DFT results

Crystal	Symmetry	Method	Remark	Formation enthalpy [eV/atom]
Ba3Gd2Al5Sn	P-6m2	PBE+U	-	-0.23
Hf2Sn2S7Te	Cm	PET-OMAD-S (machine-learned potential)	-	-0.89
HfMoS4	Cm	PET-MAD-S 1.6 (machine-learned potential)	doubtful: it includes the strain energy of another functional's geometry	-1.22
Ni5Li4Ga	P4/m	DFT (PBE)	-	-0.05
W2Mo2S7Se	P3m1	PBE+D3(BJ)	-	-0.93
ReSSe	P63mc	PET-MAD-S 1.6 (machine-learned potential)	doubtful: it includes the strain energy of another functional's geometry	-0.20
cubic potassium manganese fluoride	-	DFT (PBEsol)	not the ground state	-2.46
HgCd5Te6	Cm	PET-MAD-S 1.6 (machine-learned potential)	-	-0.52
BaPbHf2O6	P4/mmm	DFT (PBE)	-	-2.99
Li2Ag4Se3	P-3m1	r2SCAN+D3(BJ)	doubtful: it includes the strain energy of another functional's geometry	-0.34
LaFe3Ni2Ga	P63/mmc	DFT (PBE)	-	-0.16
Pd4GeSi	P-6m2	DFT (PBE)	-	-0.44
KCoO2	I-42d	DFT-LDA	doubtful: it includes the strain energy of another functional's geometry	-1.42
HfSTe	R3m	DFT (PBEsol)	-	-1.05
HfTaCSi	R3m	DFT (PBE)	-	-0.56
anti-Ruddlesden-Popper Ba4Sb2O	I4/mmm	r2SCAN meta-GGA	-	-1.80